First-principles data

PtSTe [No. 6], Cl replacing S (Cl_S) (site 3 of 4), 1 in 16 by r2SCAN+D3(BJ)+SOC → DOS within ~0.4 eV of E_F 0.319 states/eV per atom
BaAu2Ga2 [No. 129], neutral vacancy on the Ga sublattice (V_Ga) (5-fold site), 40-atom cell, from the pure elements by OFR2 (remark: doubtful: it includes the strain energy of another functional's geometry) → E_f 1.0 eV
Ta3C2 [No. 167] by DFT (PBEsol) → ΔE_f -0.6 eV/atom
Mg3WO6 [No. 14], (010) face, 10.6 Å film by N12-SX → calculated bandgap 4.5 eV